Computed values

Pca2_1 Hf0.5Zr0.5O2(001) ferroelectric capacitor with Ni(001) electrodes under short-circuit boundary conditions, single-domain ordered-alloy film of 4 cation layers, abrupt interfaces, fcc-Ni coherently strained to the film, cubic fluorite as the polarization reference by r2SCAN+rVV10 (remark: not checked against measurements; rough, as the film has no bulk-like middle) => Pz(mid-film structure) − Pz(cubic fluorite) at zero field 65.3 μC/cm2, out-of-plane strain εzz in the middle of the film (vs. bulk at the same in-plane lattice constants) -1.9 %
metal-ferroelectric-metal stack of (001)-oriented P4mm BaTiO3 and Al(001) electrodes at zero bias, 16 cation planes thick, ending in TiO2 below and BaO above, fcc Al strained to fit the film, started as one domain, polarized toward the top interface, polarity named as it started by r2SCAN+rVV10 (remark: not checked against measurements; the film split into two opposed domains, so its polarization and field are only means; an electrode reconstructed; carriers spilled into the film in r2SCAN+rVV10, so barriers and fields reflect a pinned band edge, not the interface) => zero-field out-of-plane polarisation of the structure at the centre of the film -0.5 μC/cm2
Pca2_1 Hf0.5Zr0.5O2(111) ferroelectric capacitor with Pt(111) electrodes under short-circuit boundary conditions, 6 cation planes thick, ordered alloy, fcc Pt strained to fit the film, abrupt single-domain model, polarization counted from cubic fluorite, with 1/2 H added for each outermost cation at its top interface, polarized away from the top interface by r2SCAN+rVV10 (remark: not checked against measurements) => Pz(mid-film structure) − Pz(cubic fluorite) at zero field 33.9 μC/cm2, mid-film electric displacement 34.7 μC/cm2, out-of-plane strain εzz in the middle of the film (vs. bulk at the same in-plane lattice constants) 0.0 %, average out-of-plane polar displacement of cations relative to anions in the bulk 0.17 angstrom
ferroelectric Pca2_1 ZrO2(001) film sandwiched between Mo(110) electrodes under short-circuit conditions, 8 cation planes thick, bcc Mo strained to fit the film, abrupt single-domain model, polarization counted from cubic fluorite, with 1 O removed for each outermost cation at its top interface, polarized away from the top interface by r2SCAN+rVV10 (remark: not checked against measurements) => Pz(mid-film structure) − Pz(cubic fluorite) at zero field 55.6 μC/cm2, mid-film electric displacement 56.1 μC/cm2, out-of-plane strain εzz in the middle of the film (vs. bulk at the same in-plane lattice constants) -0.2 %, average out-of-plane polar displacement of cations relative to anions in the bulk 0.29 angstrom
wurtzite-phase Al0.67Sc0.33N(0001) layer between two molybdenum (110) contacts held at the same potential, 8 cation planes thick, ordered alloy with zigzag chains of the rarer cation, bcc Mo strained to fit the film, single domain, with Ga in place of all the outermost cations at its top interface, polarized toward the top interface by r2SCAN+rVV10 (remark: not checked against measurements) => out-of-plane zero-field polarization of the structure at the film center, relative to the layered hexagonal phase 111.2 μC/cm2, mid-film electric displacement 114.4 μC/cm2, out-of-plane strain εzz in the middle of the film (vs. bulk at the same in-plane lattice constants) 0.6 %, average out-of-plane polar displacement of cations relative to anions in the bulk 0.50 angstrom
wurtzite Al0.67Sc0.33N(0001) sandwiched between short-circuited Ru(0001) electrodes, 8 cation planes thick, ordered alloy with zigzag chains of the rarer cation, hcp Ru strained to fit the film, abrupt single-domain model, with 1/3 N added for each outermost cation at its top interface, polarized toward the top interface by r2SCAN+rVV10 (remark: not checked against measurements) => out-of-plane zero-field polarization of the structure at the film center, relative to the layered hexagonal phase 108.5 μC/cm2, mid-film electric displacement 109.9 μC/cm2, out-of-plane strain εzz in the middle of the film (vs. bulk at the same in-plane lattice constants) 0.4 %, average out-of-plane polar displacement of cations relative to anions in the bulk 0.50 angstrom
IrO2/o-Hf0.5Zr0.5O2/IrO2 stack in short circuit ((001)-oriented Pca2_1 film, O-terminated (100) electrodes), 8 cation planes thick, ordered alloy, rutile IrO2 strained to fit the film, abrupt single-domain model, polarization counted from cubic fluorite, with 1/2 N added for each outermost cation at its top interface, polarized toward the top interface by r2SCAN+rVV10 (remark: not checked against measurements) => Pz(mid-film structure) − Pz(cubic fluorite) at zero field 46.8 μC/cm2, mid-film electric displacement 44.7 μC/cm2, out-of-plane strain εzz in the middle of the film (vs. bulk at the same in-plane lattice constants) 0.0 %, average out-of-plane polar displacement of cations relative to anions in the bulk 0.29 angstrom
a shorted capacitor of wurtzite ZnO (0001) between Hf-ended HfN(111) electrodes, 8 cation planes thick, rock-salt HfN strained to fit the film, single domain by r2SCAN+rVV10 (remark: not checked against measurements; an interface reacted; a band edge is near the Fermi level in r2SCAN+rVV10, so carriers may spill into the film) => out-of-plane zero-field polarization of the structure at the film center, relative to the layered hexagonal phase 84.9 μC/cm2
metal-ferroelectric-metal stack of (001)-oriented P4mm KNbO3 and V(001) electrodes at zero bias, 17 cation planes thick, ending in KO, bcc V strained to fit the film, started as one domain, polarity named as it started by r2SCAN+rVV10 (remark: not checked against measurements; the electrode is strained by up to 5.8%; the film split into two opposed domains, so its polarization and field are only means; carriers spilled into the film in r2SCAN+rVV10, so barriers and fields reflect a pinned band edge, not the interface) => zero-field out-of-plane polarisation of the structure at the centre of the film 9.3 μC/cm2
Pca2_1 Hf0.5Zr0.5O2(111) ferroelectric capacitor with Ir(111) electrodes under short-circuit boundary conditions, 6 cation planes thick, ordered alloy, fcc Ir strained to fit the film, abrupt single-domain model, polarization counted from cubic fluorite, with 1 O added for each outermost cation at its top interface, polarized away from the top interface by r2SCAN+rVV10 (remark: not checked against measurements) => Pz(mid-film structure) − Pz(cubic fluorite) at zero field 19.6 μC/cm2, mid-film electric displacement 16.6 μC/cm2, out-of-plane strain εzz in the middle of the film (vs. bulk at the same in-plane lattice constants) 0.3 %, average out-of-plane polar displacement of cations relative to anions in the bulk 0.17 angstrom
short-circuited capacitor of tetragonal P4mm PbTiO3(001) with VN(001) electrodes, 16 cation planes thick, ending in TiO2 below and PbO above, rock-salt VN strained to fit the film, abrupt single-domain model, polarized away from the top interface by r2SCAN+rVV10 (remark: not checked against measurements; the electrode is strained by up to 5.3%; carriers spilled into the film in r2SCAN+rVV10, so barriers and fields reflect a pinned band edge, not the interface) => zero-field out-of-plane polarisation of the structure at the centre of the film 89.6 μC/cm2
TiN/o-Hf0.5Zr0.5O2/TiN stack in short circuit ((001)-oriented Pca2_1 film, Ti-terminated (111) electrodes), 8 cation planes thick, ordered alloy, rock-salt TiN strained to fit the film, single domain, polarization counted from cubic fluorite, with Sn in place of all the outermost cations at its top interface, polarized toward the top interface by r2SCAN+rVV10 (remark: not checked against measurements; an interface reacted) => Pz(mid-film structure) − Pz(cubic fluorite) at zero field 61.0 μC/cm2, mid-film electric displacement 62.9 μC/cm2, out-of-plane strain εzz in the middle of the film (vs. bulk at the same in-plane lattice constants) -0.4 %